formula & space group & system & method & remark & result \\
\hline
H_i defect in amorphous In-Ga-Zn oxide, cation ratio In:Ga:Zn = 5:1:3 & - & sample #2, 168 atoms & HSE06 + transition-state theory with r²SCAN prefactors & a learned potential made the glass; the activation energy is too high, to judge by measurements & log₁₀ D$_q$ (cm² s⁻¹), q = +1, at 100 °C -22.2; log₁₀ D$_q$ (cm² s⁻¹), q = +1, at 200 °C -17.5; log₁₀ D$_q$ (cm² s⁻¹), q = +1, at 300 °C -14.5; log₁₀ D$_q$ (cm² s⁻¹), q = +1, at 400 °C -12.4 \\
SiClOCH$_3$(ads) → SiOCH$_3$(ads) + Cl(ads) on Si-terminated TaSi$_2$(10$\bar{1}$2) & - & - & r²SCAN+rVV10//rev-vdW-DF2 & the same calculation in rev-vdW-DF2 missed its lab check & forward barrier E$_a$,fwd, referenced to the adsorbed reactant 0.45 eV \\
W adatom on free-standing 1H-MoS$_2$ monolayer with a MoS_6 vacancy, one Mo removed with all six nearest S & - & at the transition state for crossing the sheet & r²SCAN+rVV10 & - & magnitude of z relative to the sheet midplane 0.02 Å; Bader effective charge of W, positive for electron loss 0.40 e; Hirshfeld spin moment of W 0.00 Bohr magnetons; total magnetisation 0 Bohr magnetons; minimum W–S separation 2.21 Å; minimum W–Mo separation 2.82 Å \\
bixbyite In$_2$O$_3$ & Ia$\bar{3}$ & arsenic substitutional on oxygen ($\mathrm{As_{O}}$), charge state +1, off-center As, free-carrier scattering neglected & r²SCAN + T-matrix and Boltzmann transport & this method missed its lab check on dopants that give free carriers; the defect's scattering is probably a little low & number density of defects degrading the 300 K lattice thermal conductivity by 10% 2.1e+19 cm⁻³; number density of defects degrading the 300 K lattice thermal conductivity by 50% 4.1e+20 cm⁻³ \\
an isolated pair of neutral Fe and Nb atoms & - & lowest electronic state found & scalar-relativistic r²SCAN & - & energy of the HOMO with the atoms 1.2 Å apart -3.29 eV; energy of the HOMO with the atoms 1.3 Å apart -3.08 eV; energy of the HOMO with the atoms 1.4 Å apart -2.58 eV; energy of the HOMO with the atoms 1.5 Å apart -2.76 eV; energy of the HOMO with the atoms 1.6 Å apart -2.88 eV; energy of the HOMO with the atoms 1.8 Å apart -2.90 eV \\
TiAl & P4/mmm & free-standing 0.85 nm diameter [100] nanowire, indices of the four-atom cell, 14 atoms per repeat, as Al7Ti7, 300 K, current along the wire & DFT (r2SCAN) & not checked against measurements; magnetic here, unlike the bulk, perhaps spuriously & Sharvin conductance 1.85 G₀; ballistic conductance per unit cross-sectional area 0.254 ×10¹⁵ S/m²; Sharvin conductance per unit area relative to the bulk value 0.298; bulk-normalized conductivity (CRTA, same τ as bulk) 0.202; percentage of ballistic conductance carried by majority-spin electrons 46 % \\
α-cristobalite SiO$_2$(101) slab terminated with F at an areal density of 4.9 nm⁻² & - & etch step (*O)3SiF + H(g) → (*O)2SiHF + *O• (H• breaking the Si-O back bond, from the Si side), simulation box with 1.63 nm² in-plane area & HSE06-D3(BJ)//r²SCAN+rVV10 & the saddle may be that of another motion & calculated band gap of the thin slab at the transition state, including surface states 3.35 eV \\
zinc-blende Ge$_{0.5}$Si$_{0.5}$ & F$\bar{4}$3m & iron interstitial ($\mathrm{Fe_{i}}$), ordered model, charge state 0, 2 unpaired spins, defect density 1e20 cm^-3, relaxation time approximation at 300 K & HSE06 (partly with r²SCAN force constants) + T-matrix and Boltzmann transport & the same calculation in r2SCAN missed its lab check; leaves out scattering by the defect's spin or reorientation; from a small supercell, whose images affect the defect strongly; the real, disordered material conducts heat much less well & 50% accumulation frequency of the lattice thermal conductivity 1.7 THz; Λ$_{ph}$ at 50% cumulative κ$_{ph}$ 830 nm \\
pseudomorphic W on Au(100) & - & - & RPBE & the same calculation in r2SCAN+rVV10 missed its lab check on wetting; a stack has a lower form in a 2×2 cell & film growth energy per atom for ML 1 with unstrained bulk metal as the reference (negative sign = wetting) 2.45 eV; energy per atom to add ML 2, referenced to strain-free bulk metal -0.13 eV; γ(1 ML/substrate) − γ(bare substrate), with μ$_{metal}$ = E$_{bulk}$ 4.45 J m-2; binding energy per atom of the first monolayer relative to free atoms (positive = bound) 5.21 eV; energy of the substrate-capped first monolayer relative to the uncapped overlayer, per film atom -1.38 eV \\
amorphous HfO$_2$ with 6.7 OH/nm² & - & reaction [C4H9O3P]H* + Hf(NMe2)4 → [C4H9O3P]Hf(NMe2)3* + HNMe2 (Hf(NMe2)4 = tetrakis(dimethylamido)hafnium) at a full inhibitor layer of butylphosphonic acid (bound by BuPO3H2 + OH* → PC4H10O3* + H2O; 3.3 per nm²), less one molecule per cell,, 1.19 nm² of surface per supercell & ωB97M-V//r²SCAN+rVV10 & not checked against measurements; from a constrained structure, not a true saddle; one patch of a glass that a learned potential made; the top may be a constrained point on the way into the layer; the true top may be higher & transition-state energy relative to the separated reactants -0.64 eV; transition-state energy relative to the adsorbed state 0.44 eV \\
TS of the protolysis SiHCl$_3$(g) + HCOOH(g) → SiCl$_3$OCHO(g) + H$_2$(g) & - & reaction path with spin multiplicity 1 & ωB97X-D3(BJ) & - & unsigned imaginary frequency ν$_i$ 790 1/cm; length of the additional Si-H bond between the two reactants 2.28 Å; Mayer bond order of the additional Si–H bond between the two reactants 0.13; net Hirshfeld charge on the first reactant moiety -0.19 e \\
Si(100)-(2×1), with one H on each dimer atom & - & etch step (*Si)2(*SiH)SiH + Br2(g) → (*Si)2(*SiH)SiBr + HBr(g) (Br2 replacing H), 1.18 nm² cell & HSE06-D3(BJ)//r²SCAN+rVV10 & r2SCAN+rVV10 missed its lab check on barriers; a lower path may exist; a spin crossing wasn't calculated; a structure isn't fully relaxed; its electronic state is in doubt; other bonds change too; the saddle covers only part of the step & E$_a$ from an intermediate 1.69 eV; transition-state energy relative to the separated reactants 0.58 eV; E$_{TS}$ − E$_{products}$(ads) 2.86 eV \\
reaction MoOCl$_4$* + Si* → MoOCl$_3$* + SiCl* on the Mo(321) surface & - & - & harmonic transition-state theory on optB88-vdW//rev-vdW-DF2 & the same calculation in rev-vdW-DF2 missed its lab check on barriers; close to its periodic image, so may depend on the cell's size; only an estimate, as no saddle converged; further bonds break past the saddle & log10 of the forward rate coefficient in s⁻¹ per surface site at 200 °C, for unit coverages of the reactants 9.4; log10 of the forward rate coefficient in s⁻¹ per surface site at 300 °C, for unit coverages of the reactants 10.0; log10 of the forward rate coefficient in s⁻¹ per surface site at 400 °C, for unit coverages of the reactants 10.3; log10 of the backward rate constant in site⁻¹ s⁻¹ at 300 °C and unit coverages 7.1 \\
bare (10$\bar{1}$0) surface of wurtzite ZnO & - & etch step CH2F2(g) → CH2F (on 1 O and 1 Zn) + F (on 1 Zn) (CH2F2 breaking its C-F bond), simulation box with 1.34 nm² in-plane area & r²SCAN+rVV10 & - & change Δp in the outward component of the cell's electric dipole moment from the starting surface to the final state with products adsorbed -0.22 e Å \\
β-Si$_3$N$_4$(0001) with surface group densities of 6.0 nm⁻² for NH$_2$ and 6.0 nm⁻² for NH & - & etch step (*N)2(*NH)SiCl + HF(g) → (*N)2(*NH)SiF + HCl(g) (HF replacing Cl), simulation box with 1.50 nm² in-plane area & r²SCAN+rVV10 & not checked against measurements & adsorption energy of the pre-reaction complex (negative if exothermic) -0.52 eV; reaction energy from separated reactants to separated products -0.58 eV; E(adsorbed products) − E(separated reactants) -0.96 eV; desorption energy E$_{des}$ of the volatile product 0.38 eV \\
hexagonal Al$_3$Ir & P6$_3$/mmc & anti-site disordering, degree of long-range order η = 0.00, 1 for perfect order, 0 for a random alloy & LDA on PBEsol geometries & the perfect host distorts too; the lattice partly rebuilt itself on relaxing; a cell changed shape, which a film might not allow; not fully relaxed & density of states at the Fermi level 0.30 states/(eV atom); E − E$_{perfect}$ per atom 0.219 eV/atom \\
amorphous InGaZnO$_4$ with 6.9 OH groups/nm² & - & surface Ga atom (bonded to 4 O, and to O of the adsorbate; 2.7 Å below the adsorbate-free surface's top heavy atom) beside the adsorbed product of the step O-MoO2Cl* + H2O → O-MoO2(OH)* + HCl (earlier: MoO2Cl2 binds at O-H and loses Cl as HCl), at a coverage of 0.86/nm² & r²SCAN+rVV10 & one small patch, and a learned potential made the glass; the surface is metastable, as it has a lower form; the product may have lower forms & shortest Ga–O bond length 1.83 Å; length of the longest gallium–oxygen bond 1.93 Å; interatomic distance of the Ga-O bond (substrate to adsorbate) 2.19 Å \\
gaseous InOCl⁻ & - & doublet, anion of: chlorooxoindium & ωB97X-D3(BJ) & - & q$_{Hirshfeld}$(In) 0.11 e; q$_{Hirshfeld}$(O) -0.61 e; q$_{Hirshfeld}$(Cl) -0.49 e; Hirshfeld spin population on the In atom 0.38; Hirshfeld spin population on the O atom 0.55; Hirshfeld spin population on the Cl atom 0.07 \\
SiBrCl* → SiBr* + Cl* on C49 TiSi$_2$(021) (Si-terminated, a < c < b setting) & - & - & RPBE//rev-vdW-DF2 & not checked against measurements & reaction energy E$_{rxn}$, non-interacting separate adsorbates -0.58 eV \\
bond scission of adsorbed CH$_3$NC(CH$_3$)NCH$_2$ that gives CH$_3$NC(CH$_3$)NCH* and H* on ruthenium (10$\bar{1}$1) & - & - & optB88-vdW//rev-vdW-DF2 & not checked against measurements & reaction energy E$_{rxn}$, non-interacting separate adsorbates -0.52 eV \\
Sn at an W site in a-W$_2$C & - & averaged over sites & PBEsol on r²SCAN geometries & not checked against measurements; a learned potential made the glass & substitutional energy with respect to bulk tin and bulk tungsten 1.97 eV \\
hydroxylated (0001) surface of α-Al$_2$O$_3$ with a bridging OH density of 15.3 nm⁻² & - & reaction O-AlEt2* + H2O → O-AlEt(OH)* + C2H6 (co-reactant's ligand exchange; following O-H* + AlEt3 → O-AlEt2* + C2H6; the grafted Al is bonded to one O and one OH of the surface), slab model with a 1.37 nm² lateral cell & rev-vdW-DF2//r²SCAN+rVV10 & not checked against measurements & precursor-state adsorption energy before reaction (negative = bound) -0.66 eV; reaction energy from separated reactants to separated products -1.73 eV; reaction energy to the adsorbed product state, referenced to the separated reactants, before desorption -1.98 eV; desorption energy of the gas-phase product 0.25 eV \\
wurtzite BeO & P6$_3$mc & silicon interstitial ($\mathrm{Si_{i}}$) & hybrid DFT (HSE06) & a lower state may be missing; not converged with the cell's size; the host's gap may be too narrow; this method missed its lab check & charge-state transition level (2−/4−) referenced to the VBM 7.38 eV; charge-state transition level (2−/4−) under the CBM 2.19 eV \\
nickel-doped HfO$_2$ in the polar Pca2_1 phase, Ni on 9.38% of cation sites with compensating V_O on 4.69% of O sites & - & no applied stress, random alloy modelled by one Hf$_{29}$Ni$_3$O$_{61}$ SQS, single-domain, axis convention: 1 the longest axis, 3 parallel to P on the fluorite-referenced branch & DFT (r2SCAN) & not checked against measurements & C44 69 GPa; C55 71 GPa; C66 93 GPa \\
amorphous mixed oxide of indium, gallium and zinc in the atomic proportions 3:2:1 & - & In atom (neighbours O at 2.13, 2.17, 2.23, 2.25, 2.27 and 2.29 Å; nearest metal Ga at 3.16 Å; 5.07 Å from the defect) at an O vacancy (charge +1; the missing O was bonded to 1 In, 2 Ga and 1 Zn; nearest metals In at 2.0 Å, Ga at 2.0 Å, Zn at 2.5 Å, Ga at 2.5 Å and Ga at 3.5 Å) & LAK on r²SCAN geometries & a learned potential made the glass; this form is never the stable one in HSE06 & s-orbital spin population in the atom's PAW sphere 0.001 electrons; p contribution to the atom's net spin in its projector augmented-wave (PAW) sphere 0.000 electrons; d-projected spin population within the atomic PAW sphere 0.000 electrons \\
gas-phase dissociation Ir(allyl)(CO)2 → Ir(CO)2 + allyl & - & - & r²SCAN-D4//ωB97X-D3(BJ) & not checked against measurements & bond dissociation energy D_0 3.41 eV \\
Y–Ce co-doped polar o-phase ZrO$_2$ (Pca2_1) with Y on 12.5% and Ce on 6.25% of cation sites, compensated by vacancies on 3.12% of O sites & - & zero stress, single Zr$_{26}$Y$_4$Ce$_2$O$_{62}$ SQS, homogeneous polarization switching via the tetragonal phase & DFT (r2SCAN) & not checked against measurements; the polar phase is strongly distorted; includes an atom's hop to another site & polarization reversal barrier 11.1 meV per formula unit; energy difference between the reversed and initial states at fixed dopant positions 4.9 meV per formula unit; half the switched polarization along c 29.2 μC cm⁻² \\
ZnSe & F-43m & perfect screw dislocation, Burgers vector 1/2⟨110⟩, line along ⟨110⟩, core structure: shuffle set, in the middle of a six-membered ring, dipole array with cores 20 Å apart & DFT (r2SCAN) & not checked against measurements & shortest Zn-Se bond length at the dislocation core 2.39 Å; largest Zn–Se bond distance in the core region 2.68 Å \\
O out-diffusion at the Ni/Si-terminated NiSi(111) surface & - & axes b < a < c, the most weakly bound atom of an adsorbed layer of 10.4 O atoms/nm² (8 per cell), with the others left on the surface, from its most stable site up to 2.15 Å deep to that on the surface & r²SCAN+rVV10 + harmonic transition-state theory on rescaled rev-vdW-DF2 geometries and vibrations & not checked against measurements; the layer reconstructs the surface, and other reconstructions may be lower; metastable, as a structure with another adatom moved lies lower; the saddle leads to a state with another adatom moved & log₁₀ rate constant (s⁻¹) at 200 °C 5.0; log₁₀ rate constant (s⁻¹) at 300 °C 6.4; log₁₀ rate constant (s⁻¹) at 400 °C 7.4 \\
Pca2₁ ZrO$_2$ & - & (111)-oriented film, -2% biaxial strain & DFT (PBEsol) & not checked against measurements & mean static relative permittivity at constant strain 25.0; static dielectric constant perpendicular to the film plane at constant strain 26.3; one third of the trace of the optical dielectric tensor 5.53; ε$_a$ at fixed strain (static, long axis) 21.5; ε$_b$ at fixed strain (static) 26.8; clamped static relative permittivity along the polar axis c 26.7 \\
gaseous B(OiPr) & - & name: isopropoxoboron & r²SCAN-D4//ωB97X-D3(BJ) & not checked against measurements & vertical IE 8.59 eV; IE_ad 8.24 eV \\
amorphous Ga-Zn oxide (Ga:Zn = 5:1) & - & O atom (bonded to 2 Ga and 1 Zn; 3.90 Å from the defect) at an O vacancy holding one H (charge -1; as H on metal; the missing O was bonded to 3 Ga; nearest metals Ga at 1.6 Å, Ga at 1.8 Å, Ga at 2.1 Å, Ga at 3.4 Å and Ga at 3.4 Å) & HSE06 on r²SCAN geometries & such values missed their lab check; a learned potential made the glass; metals trap two of the electrons, and in HSE06 such forms are almost never as stable as charge +1; the sign means little, as η is near 1 & ¹⁷O quadrupolar coupling constant C_Q 5.68 MHz \\